We ran HSE06 on r²SCAN geometries on an O atom (bonded to 2 Ga and 1 Zn; 2.96 Å from the defect) at an O vacancy (charge 0; the missing O was bonded to 2 Ga and 1 Zn; nearest metals Ga at 1.6 Å, Zn at 1.7 Å, Ga at 2.8 Å, Zn at 3.0 Å and Ga at 3.2 Å) in non-crystalline Ga-Zn oxide of metal composition Ga:Zn = 1:1 (remark: such values missed their lab check; a learned potential made the glass) and found that its ¹⁷O C_Q is 5.12 MHz. We ran r²SCAN+rVV10 on an N atom (in NH2; bonded to 2 H, and to Al of the surface) of the adsorbed product of the step NH3 → NH2* + H* (NH3 dissociates at a bond to H) on clean α-Al2O3(0001) (coverage 0.73 per nm²) (remark: the product may have lower forms) and found that its N-H bond distance is 1.01 Å, its N–Al bond length to the surface is 1.79 Å and its vertical position with respect to the top non-H surface atom prior to adsorption is 2.3 Å. When trisilylamine adsorbed on GaN(0001), with NH2 on three in four of the top Ga atoms and NH3 on the rest (coverage 0.95 per nm², intact) is calculated with RPBE-D3//r²SCAN+rVV10 (remark: not checked against measurements; the slab has an unscreened polarization field), the Ead (negative values indicate attraction to the surface) is -0.49 eV. When the (10-11) facet of bismuth [R-3m] (A7 structure, 18.7 Å slab, relaxed in the 1×1 cell, cut between atomic planes 2.01 Å apart, for the Bi atom 1.51 Å below the outermost atom) is calculated with r2SCAN (remark: may depend on the slab's thickness), the out-of-plane displacement Δz from the bulk site (positive outward) is 0.49 Å, the lateral atomic relaxation from the bulk-truncated position is 0.29 Å, the Bader charge is 0.01 e and the d_min(Bi-Bi) is 3.064 Å. We ran r²SCAN+rVV10 on the ligand transfer O* + BBr3 → O-BBr2* + Br*, which hands Br to a top Zr atom (originally bonded to 6 O) on bare monoclinic ZrO2(-111) (1.33 nm² cell) (remark: the ligand ends on another atom) and found that its zero-point vibrational energy correction to the reaction energy, separated reactants to product is 0.04 eV. We ran r²SCAN+rVV10//rev-vdW-DF2 on SiI(a) → I(a) + Si(a) on the Mo5Si3(110) surface terminated by Si (remark: the same calculation in rev-vdW-DF2 missed its lab check; an earlier saddle may be higher) and found that its activation barrier relative to the adsorbed reactant is 0.17 eV. When an SnS-type monolayer of Ge2SSe (Ge and S above, Ge and Se below) (uniform polarization reversal at fixed lattice) is calculated with HSE06 on r²SCAN+rVV10 geometries (remark: not checked against measurements; not at this method's own saddle), the polarisation switching barrier is 571.13 meV per 4-atom cell. When the aqueous equilibrium [Bi(C2H8NO)(OH)(H2O)5]³⁺ + C2H7NO ⇌ [Bi(C2H6NO)(C2H8NO)(H2O)4]³⁺ + 2 H2O (ligand, in any protonation state: ethanolamine) is calculated with PBE0-D3(BJ)/SMD//B3LYP-D4 with no outer waters (remark: the same calculation in ωB97M-V/SMD missed its lab check; the method's mean absolute error on like measurements is 10.0 log units), the log K for binding at 25 °C is 9.8.